Compound	Space group	Case	Theory	Remark	Defect formation enthalpy ΔH<sub>f</sub> [eV]
Al<sub>2</sub>PdPtZr<sub>2</sub>	P-6m2, #187	neutral missing Zr atom, 36 atoms per supercell, pure elements as reference	PET-OMAD-S (machine-learned potential)	-	2.31
GaRu<sub>4</sub>Zr<sub>3</sub>	R-3m, #166	neutral Ru-on-Zr antisite (8-fold site), 32 atoms per supercell, pure elements as reference	DFT-PBEsol	-	2.94
CaPt2	P63/mmc	neutral Ca-on-Pt antisite (site 1 of 2), 36-atom cell, Pt-rich	DFT-r2SCAN	-	3.43
CaLa2Si2	P4/mbm	neutral B interstitial, 30-atom cell, from the pure elements	DFT-HSE06	doubtful: it includes the strain energy of another functional's geometry	1.42
Zn2SSe	Pmm2	neutral Zn-on-S antisite (site 1 of 3), 24-atom cell, from the pure elements	PBEsol+D3(BJ)	doubtful: it includes the strain energy of another functional's geometry	5.83
GeSi<sub>4</sub>C	Imm2, #44	neutral C-on-Si antisite (next to 1 Ge and 3 Si), 30 atoms per supercell, pure elements as reference	MACE-MPA-0 (machine-learned potential)	-	0.79
Al<sub>2</sub>Ga<sub>5</sub>InP<sub>8</sub>	Pm, #6	neutral In-on-P antisite (site 6 of 8), 32 atoms per supercell, pure elements as reference	DFT (LDA)	doubtful: it includes the strain energy of another functional's geometry	3.06
Sc2Mn3Fe	P63/mmc	neutral Sc-on-Fe antisite, 36-atom cell, from the pure elements	DFT-HSE06	doubtful: it includes the strain energy of another functional's geometry	-5.45
Al<sub>2</sub>Fe	Fd-3m, #227	neutral missing Al atom (12-fold site), 24-atom supercell, Al-rich conditions	MACE-MPA-0 (machine-learned potential)	-	1.71
Ni7Al	Fm-3m	neutral Ni vacancy (next to 12 Ni), 32-atom cell, Al-rich	optPBE-vdW	doubtful: it includes the strain energy of another functional's geometry	1.31
Ta5NbRh2	P-4m2	neutral Ta vacancy (site 2 of 2), 32-atom cell, from the pure elements	SevenNet-0 (machine-learned potential)	-	2.23
CuTi<sub>4</sub>Si<sub>4</sub>	C2/m, #12	neutral Ti self-interstitial, 27 atoms per supercell, pure elements as reference	DFT-r2SCAN	-	2.87
InOsCa<sub>2</sub>O<sub>6</sub>	P2<sub>1</sub>/c, #14	neutral interstitial F atom, 40 atoms per supercell, pure elements as reference	r2SCAN+D3(BJ)-ATM	not the ground state	-0.48
CuAsSe2	Pnma	neutral Se interstitial, 32-atom cell, from the pure elements	rVV10	-	1.32
Ni<sub>2</sub>MoTi<sub>3</sub>	P4/mmm, #123	neutral missing Ti atom (next to 4 Mo, 4 Ni and 6 Ti), 24 atoms per supercell, pure elements as reference	MS0	doubtful: it includes the strain energy of another functional's geometry	3.03
InCa<sub>5</sub>	P4/mmm, #123	neutral missing Ca atom (site 2 of 3), 24-atom supercell, Ca-rich conditions	DFT-r2SCAN	-	1.53